NiAg2Al5 (space group R3m), (11-20) facet, 4.3 Å thick film; r2SCAN (remark: doubtful: the cells may differ in a second way, such as a distortion that only some of them made, so their differences needn't come from the stated change); D(E) averaged from about 0.2 eV below to about 0.2 eV above EF: 0.369 states/eV per atom
Mo2Se3Te, free-standing 2D crystal; r2SCAN+D3(BJ)-ATM (remark: doubtful); ionization energy: 5.62 eV
Cu7Zn (space group Fm-3m); HSE06; D(E) averaged from about 0.4 eV below to about 0.4 eV above EF: 0.220 states/eV per atom
Mo4C3Si (space group Pmm2); r2SCAN; D(E) averaged from about 0.4 eV below to about 0.4 eV above EF: 0.343 states/eV per atom
NpAsTe (space group P4/nmm); PBEsol; lattice parameter along the a axis: 4.055 Å; unit-cell parameter c: 8.694 Å; vs expt.: a = 4.23, c = 8.982 Å (ZrSiS type)
Fe7Ni2 (space group P-3m1); PBEsol; D(E) averaged from about 0.2 eV below to about 0.2 eV above EF: 1.170 states/eV per atom; spin polarisation in the vicinity of the Fermi level: -62.32 %; Voigt–Reuss–Hill shear modulus: 80.52 GPa; E_VRH: 213.0 GPa; single-crystal elastic constant C11: 345.4 GPa; single-crystal elastic constant C12: 145.5 GPa
TiNbPd2Si2 (space group Pmn21); LDA (remark: doubtful: the average over energy may be far from the value at the Fermi level itself, and can even change the other way); D(E) averaged from about 0.4 eV below to about 0.4 eV above EF: 0.577 states/eV per atom
MgZn3Si2O8 (space group Imm2), neutral O vacancy (next to 1 Si and 3 Zn), periodic cell with 28 atoms; PBEsol; theoretical largest gap near EF: 1.084 eV; theoretical E_LUMO − E_HOMO: 1.084 eV